YHfSbO6 in P-31c, #163 (at T = 600 K) was studied in r2SCAN, where its lattice contribution to the thermal conductivity parallel to a equals 4.6 W m-1 K-1, its lattice thermal conductivity along the b axis equals 4.6 W m-1 K-1 and its lattice thermal conductivity κl in the c direction equals 3.4 W m-1 K-1.